HfNbRuZn in I4/mmm, +1.12% shear strain between [001] and [110]
functional: BEEF-vdW
density of states within about 0.2 eV of the Fermi level: 0.807 states/eV per atom
energy relative to the unstrained cell: 0.358 meV/atom
shear stress: 0.630 GPa

In2SiO in R-3m
functional: DFT-LDA
remark: doubtful
density of states within about 0.2 eV of the Fermi level: 0.287 states/eV per atom

N$_4$NbRuZr$_2$ in Pmm2
functional: HSE
density of states within about 0.2 eV of the Fermi level: 0.422 states/eV per atom

fluorite-type PtAl2 in Fm-3m, -1.2% uniaxial strain along [111]
functional: rVV10+SOC
density of states within about 0.2 eV of the Fermi level: 0.409 states/eV per atom
mean Fermi velocity: 9.205 10⁵ m/s
energy relative to the unstrained cell: 0.964 meV/atom
uniaxial stress, positive in tension: -1.433 GPa